CCSD(T)//ωB97X-D3(BJ) run on the gas-phase dissociation WCl(NH2) → W(NH2) + Cl (remark: not checked against measurements; a ground state's spin is unsure) finished: bond dissociation energy at 0 K = 4.52 eV
CCSD(T)//ωB97X-D3(BJ) run on the gas-phase dissociation SiH2ClI → SiHClI + H (remark: not checked against measurements) finished: bond dissociation energy at 0 K = 3.80 eV
CCSD(T)//ωB97X-D3(BJ) run on splitting of a free InF(OH) molecule into neutral In(OH) and F fragments (remark: not checked against measurements) finished: bond dissociation energy at 0 K = 2.79 eV
B2GP-PLYP-D3(BJ)//ωB97X-D3(BJ) run on the gas-phase dissociation InBr3(NCMe) → InBr3 + MeCN, NCMe: acetonitrile (remark: not checked against measurements) finished: bond dissociation energy at 0 K = 0.89 eV
B2GP-PLYP-D3(BJ)//ωB97X-D3(BJ) run on splitting of a free SiF2BrI molecule into neutral SiFBrI and F fragments (remark: not checked against measurements) finished: bond dissociation energy at 0 K = 6.45 eV
ωB97M-V//ωB97X-D3(BJ) run on the gas-phase dissociation SeMe(SMe) → Se(SMe) + CH3 (remark: not checked against measurements) finished: bond dissociation energy at 0 K = 2.30 eV
ωB97M-V//ωB97X-D3(BJ) run on gas-phase dissociation Mg(NH2)(OtBu) → Mg(OtBu) + NH2 (remark: not checked against measurements) finished: bond dissociation energy at 0 K = 3.64 eV
B2GP-PLYP-D3(BJ)//ωB97X-D3(BJ) run on splitting of a free GaH(NH3) molecule into neutral Ga(NH3) and H fragments (remark: not checked against measurements) finished: bond dissociation energy at 0 K = 2.75 eV
PBE0-D3(BJ)//ωB97X-D3(BJ) run on gas-phase dissociation GaMe2(NHMe) → GaMe(NHMe) + CH3 (remark: not checked against measurements) finished: bond dissociation energy at 0 K = 3.18 eV
ωB97M-V//ωB97X-D3(BJ) run on gas-phase dissociation 1-C6H12 → CH2CHCH2CH2 + C2H5, parent molecule: 1-hexene (remark: not checked against measurements) finished: bond dissociation energy at 0 K = 3.72 eV
B2GP-PLYP-D3(BJ)//ωB97X-D3(BJ) run on gas-phase dissociation SiH3(tBu) → SiH2(tBu) + H (remark: not checked against measurements) finished: bond dissociation energy at 0 K = 3.85 eV
CCSD(T)//ωB97X-D3(BJ) run on the gas-phase dissociation Si(OEt) → Si + OEt (remark: not checked against measurements; a structure keeps a stray imaginary mode) finished: bond dissociation energy at 0 K = 4.55 eV
B2GP-PLYP-D3(BJ)//ωB97X-D3(BJ) run on gas-phase dissociation SiMe(SiH3) → SiMe + SiH3 (remark: not checked against measurements) finished: bond dissociation energy at 0 K = 2.53 eV
CCSD(T)//ωB97X-D3(BJ) run on gas-phase dissociation EtCHO → CH3CH2CO + H, parent molecule: propanal (remark: not checked against measurements) finished: bond dissociation energy at 0 K = 3.78 eV
PBE0-D3(BJ)//ωB97X-D3(BJ) run on the gas-phase dissociation Si(OH)2(OEt)2 → Si(OH)2(OEt) + OEt (remark: not checked against measurements; a structure keeps a stray imaginary mode) finished: bond dissociation energy at 0 K = 4.98 eV
B2GP-PLYP-D3(BJ)//ωB97X-D3(BJ) run on loss of CF3 from (CF3CO)2O to give CF3C(O)OCO in the gas phase, parent molecule: trifluoroacetic anhydride (remark: not checked against measurements) finished: bond dissociation energy at 0 K = 3.65 eV
CCSD(T)//ωB97X-D3(BJ) run on the gas-phase dissociation GaClI2 → GaI2 + Cl (remark: not checked against measurements) finished: bond dissociation energy at 0 K = 4.00 eV
B2GP-PLYP-D3(BJ)//ωB97X-D3(BJ) run on splitting of a free HfCl(NH2) molecule into neutral Hf(NH2) and Cl fragments (remark: not checked against measurements; the spin-orbit correction may lower a closed shell slightly too much) finished: bond dissociation energy at 0 K = 5.25 eV
CCSD(T)//ωB97X-D3(BJ) run on the gas-phase dissociation CH2FCH=CH2 → CH2FCHCH + H, parent molecule: 3-fluoropropene (remark: not checked against measurements) finished: bond dissociation energy at 0 K = 4.74 eV
ωB97M-V//ωB97X-D3(BJ) run on gas-phase dissociation SiCpF → SiCp + F (remark: not checked against measurements) finished: bond dissociation energy at 0 K = 6.40 eV
r²SCAN-D4//ωB97X-D3(BJ) run on the gas-phase dissociation Bi(SiH3) → Bi + SiH3 (remark: not checked against measurements) finished: bond dissociation energy at 0 K = 1.94 eV
B2GP-PLYP-D3(BJ)//ωB97X-D3(BJ) run on gas-phase dissociation BH2Et → BH2 + C2H5 (remark: not checked against measurements) finished: bond dissociation energy at 0 K = 4.24 eV
B2GP-PLYP-D3(BJ)//ωB97X-D3(BJ) run on the gas-phase dissociation IrO(OH) → Ir(OH) + O (remark: not checked against measurements; includes a large, rough spin-orbit shift) finished: bond dissociation energy at 0 K = 6.15 eV
ωB97M-V//ωB97X-D3(BJ) run on loss of OH from FSO3H to give SO2F in the gas phase, parent molecule: fluorosulfonic acid (remark: not checked against measurements) finished: bond dissociation energy at 0 K = 3.91 eV
r²SCAN-D4//ωB97X-D3(BJ) run on the gas-phase dissociation ReOCl → ReO + Cl (remark: not checked against measurements; a ground state's spin is unsure; lacks the spin-orbit correction) finished: bond dissociation energy at 0 K = 4.88 eV
ωB97M-V//ωB97X-D3(BJ) run on splitting of a free GaF2Cl molecule into neutral GaF2 and Cl fragments (remark: not checked against measurements) finished: bond dissociation energy at 0 K = 4.09 eV
ωB97M-V//ωB97X-D3(BJ) run on gas-phase dissociation RuEt(CO) → Ru(CO) + C2H5 (remark: not checked against measurements) finished: bond dissociation energy at 0 K = 2.41 eV
B2GP-PLYP-D3(BJ)//ωB97X-D3(BJ) run on gas-phase dissociation ZnH(SMe) → Zn(SMe) + H (remark: not checked against measurements) finished: bond dissociation energy at 0 K = 3.20 eV
ωB97M-V//ωB97X-D3(BJ) run on splitting of a free PtOBr2 molecule into neutral PtOBr and Br fragments (remark: not checked against measurements; includes a large, rough spin-orbit shift; a ground state's spin is unsure; spin-contaminated) finished: bond dissociation energy at 0 K = 1.62 eV
B2GP-PLYP-D3(BJ)//ωB97X-D3(BJ) run on gas-phase dissociation BMe2(SMe) → BMe(SMe) + CH3 (remark: not checked against measurements) finished: bond dissociation energy at 0 K = 4.22 eV
r²SCAN-D4//ωB97X-D3(BJ) run on splitting of a free SF4Cl molecule into neutral SF4 and Cl fragments (remark: not checked against measurements) finished: bond dissociation energy at 0 K = 0.59 eV
CCSD(T)//ωB97X-D3(BJ) run on gas-phase dissociation TaO(OMe)2 → Ta(OMe)2 + O (remark: not checked against measurements; a ground state's spin is unsure) finished: bond dissociation energy at 0 K = 7.69 eV